[r2SCAN ΔSCF on HSE06 geometries] Si(001) with an overlayer of SiO2 (model 4), Si atom (bonded to 1 F at 1.57 Å and 3 O at 1.62 to 1.64 Å; bonded to the added F; 3.8 Å into the amorphous SiO2 from the interface) at a Si dangling bond (backed by three O) with added F (charge 0; 4.0 Å into the amorphous SiO2 from the interface) in a stack (remark: atoms' shifts narrowly missed their lab check; one small model of the interface; the frozen core made Si's shifts 12% too large in test molecules; includes this model's interface dipole): Si 2p core-level shift relative to the mean binding energy inside defect-free Si = 4.35 eV
[HSE06 ΔSCF] 4H-SiC with SiO2 films on its polar faces (model 3), Si atom (bonded to 4 C at 1.87 to 1.90 Å; 5.8 Å from the defect's centre; 6.4 Å into the 4H-SiC from the interface at the C face (000-1) of 4H-SiC) at interstitial H (charge +1; 4.5 Å into the 4H-SiC from the interface at the Si face (0001) of 4H-SiC) in a stack (remark: atoms' shifts narrowly missed their lab check; one small model of the interface; the frozen core made Si's shifts 12% too large in test molecules): XPS binding-energy shift of Si 2p from the same atom's defect-free value = 0.27 eV